Calculated properties

GaAlAs2 (space group P3m1), +3% biaxial strain in the (0001) plane; PET-OMat-S (machine-learned potential); total energy per atom referenced to zero strain: 18.54 meV/atom; average in-plane normal stress (+ tensile, − compressive): 3.970 GPa
Al₂AsBi (space group No. 115), keeping the Al₂AsSb lattice; B3LYP; theoretical band gap E_g: 1.29 eV
NbSi4C5 (space group P3m1); PET-OMAD-S (machine-learned potential) (remark: without LO-TO splitting); highest Γ-point phonon frequency: 854 1/cm
AgAlSb₄O₁₂ (space group No. 10); PBEsol (remark: doubtful: it includes the strain energy of another functional's geometry); enthalpy of formation: -1.25 eV per atom